First-principles data

| Crystal | Space group | System | Theory | Remark | Formation energy [eV per atom] |
|---|---|---|---|---|---|
| monoclinic Mn₃MoB₄ | Pm, no. 6 | - | RPA@PBEsol | doubtful: it includes the strain energy of another functional's geometry | -0.4 |
| monoclinic InZnPd₂Pt₄Mg₈ | P2/m, no. 10 | - | LDA | doubtful: it includes the strain energy of another functional's geometry | -0.7 |
| tetragonal Ga₂Al₄IrCe | P4/mmm, no. 123 | - | mBEEF | doubtful: a missing or small moment may come from starting with too little spin, or none | -0.7 |
| rhombohedral SnIn₂Pt₄Ca | R-3m, no. 166 | - | PBEsol | - | -0.5 |
| delafossite ScCuO₂ | R-3m, no. 166 | - | PBEsol | - | -2.4 |
| tetragonal MnAgKF₄ | P4/mmm, no. 123 | - | PBE+U | - | -2.4 |
| orthorhombic Al₄RhRu₃ | Cmmm, no. 65 | - | r2SCAN | - | -0.9 |
| rhombohedral Al₃Ga₃InSb₇ | R3m, no. 160 | - | PBEsol | - | -0.1 |
| Mg3In2O6 | R3m | - | PBEsol | - | -2.1 |
| tetragonal PbAgNi₂ | I4/mmm, no. 139 | - | PBEsol | - | 0.2 |
| tetragonal Mn₃Zr₅ | P4/mmm, no. 123 | - | PBEsol | - | 0.0 |
| orthorhombic BiVTi₂Zr₄ | Amm2, no. 38 | - | SOGGA11 | doubtful: it includes the strain energy of another functional's geometry | -0.1 |
| rhombohedral MoPbF₆ | R-3m, no. 166 | - | OFR2 | doubtful: it includes the strain energy of another functional's geometry | -2.4 |
| orthorhombic CdBa₂Se₃ | Pnma, no. 62 | - | PBEsol | - | -1.6 |
| Ga3Al2P4Sb | R3m | - | optPBE-vdW | - | -0.4 |
| monoclinic ordered Rb₂Cd₀.₅Zn₀.₅Sn | C2/m, no. 12 | - | MACE-MPA-0 (machine-learned potential) | - | -0.2 |
| cubic AlCo₇ | Fm-3m, no. 225 | - | PBEsol | - | -0.1 |
| TaPd6Sb | P4/mmm | - | HSE06 | - | -0.6 |
| orthorhombic Co₆Zr₅Sc | Immm, no. 71 | ferromagnetic configuration | r2SCAN | doubtful: it includes the strain energy of another functional's geometry | -0.3 |
| tetragonal ordered SrIn₀.₅Ga₁.₅Ag₂ | P-4m2, no. 115 | - | PET-OMAD-S (machine-learned potential) | - | -0.3 |
| LiKPb2Cl6 | R3 | - | LDA | - | -1.6 |
| tetragonal Ag₄Mo | I4/m, no. 87 | - | MACE-MPA-0 (machine-learned potential) | - | 0.5 |
| orthorhombic Al₄NP₂As | Pmm2, no. 25 | - | r²SCAN+D4 | doubtful: it includes the strain energy of another functional's geometry | -0.8 |
| rhombohedral Sb₃Te₄ | R-3m, no. 166 | - | r²SCAN+D4 | doubtful: it includes the strain energy of another functional's geometry | -0.1 |